Simulation summary

We ran HSE06 on Mg on Zn's site next to a vacancy of Zn in zinc-blende ZnS (F-43m) (in the lowest form on its migration path) (remark: a rival form or path lies close; not checked against measurements) and found that its defect relaxation volume in charge state -2 at E_F = E_VBM is -2.2 Å³ and its ΔV_rel (q = -2, E_F = E_C) is -22.4 Å³.

When the vacancy-Sb pair (VSi–SbSi) in 3C-SiC (in the lowest form on its migration path) is calculated with r2SCAN (remark: not checked against measurements), the relaxation volume in charge state 0 is -0.9 Å³.

When the Si-Ca pair (SiAl–CaAl) in 2H-AlN (in its lowest form at each charge) is calculated with DD-r2SCAN (remark: the spin is unsure; the pair may not be bound; not checked against measurements), the defect relaxation volume in charge state +2 at E_F = E_VBM is 9.1 Å³, the ΔV_rel (q = +2, E_F = E_C) is 23.2 Å³, the rate of change of the formation energy with equibiaxial tensile strain in (001), charge +2, Fermi level at the top of the valence band is -16 meV/%, the strain derivative of the defect formation energy for uniaxial stress along [100] (tensile strain positive), charge state +2, E_F at the VBM, minimum over defect orientations is -30 meV/% and the max ∂E_form/∂ε for [100] uniaxial stress, tension positive, maximum taken over orientations, charge state q = +2, ε_F = VBM is 8 meV/%.

We ran HSE06 on Al on Y's site next to Zr on Y's site in cubic Y2O3 (Ia-3) (in its lowest form at each charge) (remark: not checked against measurements) and found that its relaxation volume in charge state 0 is -13.2 Å³.

We ran DD-r2SCAN on the Zn-Zn pair (ZnGa–ZnGa) in β-Ga₂O₃ (in its lowest form at each charge) (remark: the pair may not be bound; not checked against measurements) and found that its defect relaxation volume in charge state -2 at E_F = E_VBM is 6.1 Å³, its ΔV_rel (q = -2, E_F = E_C) is -8.3 Å³, its rate of change of the formation energy with equibiaxial tensile strain in (001), charge -2, Fermi level at the top of the valence band is -110 meV/% and its strain derivative of the defect formation energy under uniaxial tension along [100], charge state -2, Fermi level at the VBM is -26 meV/%.

We ran DD-r2SCAN on the Sr-La pair (SrHf–LaZr) in ordered Hf₀.₅Zr₀.₅O₂ (Pc) (an ordered alloy, in its lowest form at each charge) (remark: the pair may not be bound; not checked against measurements) and found that its defect relaxation volume in charge state -3 at E_F = E_VBM is 30.2 Å³, its ΔV_rel (q = -3, E_F = E_C) is 23.7 Å³, its rate of change of the formation energy with equibiaxial tensile strain in (001), charge -3, Fermi level at the top of the valence band is -522 meV/% and its strain derivative of the defect formation energy under uniaxial tension along [100], charge state -3, Fermi level at the VBM is -85 meV/%.

When the Mo-C pair (MoIn–CO) in bixbyite In₂O₃ (Ia-3) (in its lowest form at each charge) is calculated with DD-r2SCAN (remark: not checked against measurements), the defect relaxation volume in charge state +1 at E_F = E_VBM is -1.5 Å³, the ΔV_rel (q = +1, E_F = E_C) is 4.2 Å³, the (dE_f/dε_∥)_min over orientations, (001) biaxial strain, tension positive, q = +1, E_F = E_VBM is 14 meV/%, the largest (most positive) strain derivative of the formation energy among defect orientations, (001) biaxial tension, charge state +1, Fermi level at the valence band maximum is 22 meV/%, the strain derivative of the defect formation energy for uniaxial stress along [110] (tensile strain positive), charge state +1, E_F at the VBM, minimum over defect orientations is -19 meV/% and the max ∂E_form/∂ε for [110] uniaxial stress, tension positive, maximum taken over orientations, charge state q = +1, ε_F = VBM is 29 meV/%.

We ran r2SCAN on interstitial O next to a vacancy of Sc in Al2Sc (Fd-3m) and found that its defect relaxation volume (192-site supercell) is 7.7 Å³, its shortest defect–Al distance is 1.84 Å and its O defect to vacant-site-center distance is 3.07 Å.

When S on Si's site next to interstitial Cl in diamond cubic Si (Fd-3m) (in its lowest form at each charge) is calculated with DD-r2SCAN, the relaxation volume in charge state 0 is 21.2 Å³, the min. slope of formation energy vs. (001) biaxial tensile strain across orientational variants of the defect, charge 0 is -220 meV/%, the maximum dE_f/dε over defect orientations for biaxial tensile strain in the (001) plane, charge state 0 is -58 meV/%, the strain sensitivity of the defect formation energy under [110] uniaxial tensile stress, signed minimum over orientations (q = 0) is -163 meV/% and the strain derivative of the defect formation energy for uniaxial stress along [110] (tensile strain positive), charge state 0, maximum over defect orientations is 30 meV/%.

When the O-Ga pair (OAs–GaAs) in cubic GaAs (in its lowest form at each charge) is calculated with DD-r2SCAN, the relaxation volume in charge state 0 is -9.8 Å³, the min. slope of formation energy vs. (001) biaxial tensile strain across orientational variants of the defect, charge 0 is 31 meV/%, the maximum dE_f/dε over defect orientations for biaxial tensile strain in the (001) plane, charge state 0 is 69 meV/%, the strain sensitivity of the defect formation energy under [110] uniaxial tensile stress, signed minimum over orientations (q = 0) is -32 meV/% and the strain derivative of the defect formation energy for uniaxial stress along [110] (tensile strain positive), charge state 0, maximum over defect orientations is 89 meV/%.

When Pt replacing Ga (PtGa) in zincblende GaP (F-43m) (in its lowest form at each charge) is calculated with HSE06 (remark: the spin is unsure; not checked against measurements), the relaxation volume in charge state 0 is -1.5 Å³, the slope of the defect formation energy versus biaxial strain in the (001) plane (tensile positive) for charge state 0 is 9 meV/% and the strain derivative of the defect formation energy under uniaxial tension along [110], charge state 0 is 5 meV/%.

When the Ga-Ga pair (GaGe–GaGe) in rutile GeO₂ (in its lowest form at each charge) is calculated with HSEsol (remark: not checked against measurements), the defect relaxation volume in charge state -1 at E_F = E_VBM is 6.3 Å³ and the ΔV_rel (q = -1, E_F = E_C) is -2.0 Å³.

We ran r2SCAN on the vacancy-O pair (V_La–Oᵢ) in LaSi₂ (I4₁/amd) (remark: probably only metastable against splitting into two defects) and found that its defect relaxation volume (216-site supercell) is 2.1 Å³, its shortest defect–Si distance is 1.67 Å, its O defect to vacant-site-center distance is 2.58 Å and its Bader charge of the O defect atom is -1.53 e.

When La on Hf's site next to La on Hf's site in HfO2 (Pca21) (in its lowest form at each charge) is calculated with r2SCAN (remark: the pair may not be bound; not checked against measurements), the defect relaxation volume in charge state -2 at E_F = E_VBM is 30.0 Å³, the ΔV_rel (q = -2, E_F = E_C) is 26.5 Å³, the rate of change of the formation energy with equibiaxial tensile strain in (001), charge -2, Fermi level at the top of the valence band is -529 meV/% and the strain derivative of the defect formation energy under uniaxial tension along [100], charge state -2, Fermi level at the VBM is -124 meV/%.

When the vacancy-N pair (VGe–NGe) in diamond-cubic Ge (Fd-3m) (in its lowest form at each charge) is calculated with HSE06 (remark: the spin is unsure), the defect relaxation volume in charge state -1 at E_F = E_VBM is -33.8 Å³, the ΔV_rel (q = -1, E_F = E_C) is -42.0 Å³, the rate of change of the formation energy with equibiaxial tensile strain in (001), charge -1, Fermi level at the top of the valence band is 199 meV/%, the strain derivative of the defect formation energy for uniaxial stress along [110] (tensile strain positive), charge state -1, E_F at the VBM, minimum over defect orientations is 29 meV/% and the max ∂E_form/∂ε for [110] uniaxial stress, tension positive, maximum taken over orientations, charge state q = -1, ε_F = VBM is 165 meV/%.

When Be on In's site next to Mg on In's site in zinc-blende InP (F-43m) (in its lowest form at each charge) is calculated with HSE06 (remark: the pair may not be bound), the defect relaxation volume in charge state -2 at E_F = E_VBM is -27.3 Å³, the ΔV_rel (q = -2, E_F = E_C) is -55.7 Å³, the (dE_f/dε_∥)_min over orientations, (001) biaxial strain, tension positive, q = -2, E_F = E_VBM is 103 meV/%, the largest (most positive) strain derivative of the formation energy among defect orientations, (001) biaxial tension, charge state -2, Fermi level at the valence band maximum is 113 meV/%, the strain derivative of the defect formation energy for uniaxial stress along [110] (tensile strain positive), charge state -2, E_F at the VBM, minimum over defect orientations is 49 meV/% and the max ∂E_form/∂ε for [110] uniaxial stress, tension positive, maximum taken over orientations, charge state q = -2, ε_F = VBM is 56 meV/%.

We ran HSE06 on the vacancy-Ca pair (VAl–CaAl) in θ-Al₂O₃ (C2/m) (in the lowest form on its migration path) (remark: depends on the cell's size; a rival form or path lies close; not checked against measurements) and found that its defect relaxation volume in charge state -4 at E_F = E_VBM is 13.0 Å³ and its ΔV_rel (q = -4, E_F = E_C) is -16.1 Å³.

When the Sn-Mg pair (SnSi–MgSi) in α-quartz SiO₂ (P3₂21) (in its lowest form at each charge) is calculated with r2SCAN (remark: not checked against measurements), the defect relaxation volume in charge state -1 at E_F = E_VBM is 19.0 Å³ and the ΔV_rel (q = -1, E_F = E_C) is 4.1 Å³.

When a Hf interstitial defect (Hfᵢ) in c-BN (in the lowest form on its migration path) is calculated with r2SCAN (remark: not checked against measurements), the defect relaxation volume in charge state +2 at E_F = E_VBM is 27.2 Å³ and the ΔV_rel (q = +2, E_F = E_C) is 28.3 Å³.

When the vacancy-N pair (Vac_Al–Nᵢ) in Al₃V (I4/mmm) (vacancy on the 2b Al site, D022 structure) is calculated with r2SCAN, the defect relaxation volume (256-site supercell) is 0.5 Å³, the shortest defect–V distance is 1.90 Å and the N defect to vacant-site-center distance is 1.88 Å.

When the vacancy-Be pair (VC–BeC) in diamond (C) (in its lowest form at each charge) is calculated with HSEsol, the relaxation volume in charge state 0 is 0.0 Å³, the slope of the defect formation energy versus biaxial strain in the (001) plane (tensile positive) for charge state 0 is -1 meV/%, the strain sensitivity of the defect formation energy under [110] uniaxial tensile stress, signed minimum over orientations (q = 0) is -88 meV/% and the strain derivative of the defect formation energy for uniaxial stress along [110] (tensile strain positive), charge state 0, maximum over defect orientations is 87 meV/%.

We ran HSEsol on the B-Al pair (BSi–AlSi) in zircon-type HfSiO₄ (in its lowest form at each charge) (remark: not checked against measurements) and found that its defect relaxation volume in charge state -1 at E_F = E_VBM is -0.9 Å³ and its ΔV_rel (q = -1, E_F = E_C) is -4.5 Å³.

When interstitial Ge in ZrSiO4 (I41/amd) (in the lowest form on its migration path) is calculated with PBEsol (remark: a rival form or path lies close; not checked against measurements), the relaxation volume in charge state 0 is 13.0 Å³.

We ran HSE06 on Ni replacing Sn (NiSn) in rutile SnO₂ (P4₂/mnm) (in its lowest form at each charge) (remark: the spin is unsure; not checked against measurements) and found that its defect relaxation volume in charge state -1 at E_F = E_VBM is -4.4 Å³ and its ΔV_rel (q = -1, E_F = E_C) is -13.2 Å³.

We ran HSE06 on the Nb-C pair (NbZr–CO) in monoclinic ZrO₂ (in its lowest form at each charge) (remark: not checked against measurements) and found that its defect relaxation volume in charge state -2 at E_F = E_VBM is 4.1 Å³ and its ΔV_rel (q = -2, E_F = E_C) is 5.2 Å³.

When Ir replacing Ga (IrGa) in wurtzite GaN (in its lowest form at each charge) is calculated with r2SCAN (remark: not checked against measurements), the defect relaxation volume in charge state +1 at E_F = E_VBM is 4.4 Å³, the ΔV_rel (q = +1, E_F = E_C) is 10.1 Å³, the rate of change of the formation energy with equibiaxial tensile strain in (001), charge +1, Fermi level at the top of the valence band is -162 meV/%, the strain derivative of the defect formation energy for uniaxial stress along [100] (tensile strain positive), charge state +1, E_F at the VBM, minimum over defect orientations is -75 meV/% and the max ∂E_form/∂ε for [100] uniaxial stress, tension positive, maximum taken over orientations, charge state q = +1, ε_F = VBM is -14 meV/%.

When the vacancy-O pair (VF–OF) in fluorite CaF₂ (in its lowest form at each charge) is calculated with DD-r2SCAN (remark: not checked against measurements), the relaxation volume in charge state 0 is 1.3 Å³, the min. slope of formation energy vs. (001) biaxial tensile strain across orientational variants of the defect, charge 0 is -27 meV/%, the maximum dE_f/dε over defect orientations for biaxial tensile strain in the (001) plane, charge state 0 is -3 meV/%, the strain sensitivity of the defect formation energy under [110] uniaxial tensile stress, signed minimum over orientations (q = 0) is -7 meV/% and the strain derivative of the defect formation energy for uniaxial stress along [110] (tensile strain positive), charge state 0, maximum over defect orientations is -1 meV/%.

We ran HSE06 on a K interstitial defect (Kᵢ) in cuprite Cu₂O (in the lowest form on its migration path) (remark: a rival form or path lies close; not checked against measurements) and found that its defect relaxation volume in charge state +1 at E_F = E_VBM is 24.7 Å³ and its ΔV_rel (q = +1, E_F = E_C) is 28.5 Å³.

When Clᵢ diffusion in Ni₂Si (Pnma) (at the highest saddle for diffusion along [010], Cl next to 6 Ni and 3 Si, host Si displaced off the lattice sites) is calculated with r2SCAN (remark: rough, from a coarse k-mesh), the defect relaxation volume is 23.4 Å³.

We ran r2SCAN on one added atom of zirconium in Zr₄Al₃ (P6/mmm) (having taken the site of one Al, which it pushed off) and found that its defect relaxation volume (189-site supercell) is 31.7 Å³ and its shortest defect–Al distance is 2.78 Å.